Zn2In3MnS8 (space group R-3m, #166) was studied in HSE, where its largest local spin magnetic moment μ_spin equals 4.194 μ_B.
Within LMBJ, PbMn2F6 (space group P-31m) is found to have a largest local spin magnetic moment μ_spin of 4.680 μ_B.
Within r2SCANh, AuFeIBr3 (space group P1) is found to have a largest local spin magnetic moment μ_spin of 3.858 μ_B.
PbReF6 (space group R-3, #148) was studied in HSE, where its largest local spin magnetic moment μ_spin equals 2.696 μ_B.